First-principles data

With DFT-PBEsol, we obtain for InN3ScY (I4mm) a computed VBM–CBM gap of 0.6 eV.